compound; space group; functional; ratio of coherence conductivity κc to total lattice thermal conductivity κL at 300 K (BTE with the r2SCAN functional) [%]; ratio of κL in the most conductive direction to that in the least conductive at 300 K (Boltzmann transport, r²SCAN); minimum principal component of κph(300 K) from the BTE at the r²SCAN level [W/m·K]; average phonon linewidth-to-frequency ratio at 300 K from the Boltzmann transport equation with r2SCAN [%]; average κ_lat (r2SCAN+vdW, 300 K) [W/m·K]
CdAsP; C2; Boltzmann equation in r²SCAN+rVV10; 2.00; 1.67; 3.24; 1.60; 4